GaBP2 [P-4m2], -1.2% biaxial strain in the (110) plane by GGA-PBEsol -> elastic strain energy 3.257 meV atom⁻¹, mean biaxial stress (tension positive) -2.805 GPa
trigonal BeCd$_2$Te$_3$ [No. 156], +2.4% equibiaxial strain in (0001), other strain components zero by GGA-PBEsol -> elastic strain energy 9.903 meV atom⁻¹, mean biaxial stress (tension positive) 2.102 GPa
YBS3 [C2/m], +2.25% biaxial strain in the (001) plane by r²SCAN -> elastic strain energy 7.930 meV atom⁻¹, mean biaxial stress (tension positive) 3.074 GPa
MgCd3S2Se2 [R3m], +2% biaxial strain in the (0001) plane by DFT-LDA -> elastic strain energy 6.461 meV atom⁻¹, mean biaxial stress (tension positive) 2.534 GPa
cubic Cr$_3$Si [No. 223], (111) biaxial strain, ε = -1% by PET-OMAD-S (machine-learned potential) -> elastic strain energy 3.365 meV atom⁻¹, mean biaxial stress (tension positive) -4.945 GPa
rhombohedral CdInAsS [No. 160], uniaxial [0001] strain of -0.75% by r²SCAN -> elastic strain energy 0.441 meV atom⁻¹, uniaxial stress σ (positive in tension) -0.619 GPa
2H-MoTe$_2$, shear strain of +1.5% between the [1$\bar{1}$00] and [0001] directions by rVV10 -> elastic strain energy 0.316 meV atom⁻¹, τ$_{shear}$ 0.236 GPa
trigonal RaSr$_2$Se$_3$ [No. 164], (11$\bar{2}$0) biaxial strain, ε = +2% by r²SCAN -> elastic strain energy 6.525 meV atom⁻¹, mean biaxial stress (tension positive) 1.517 GPa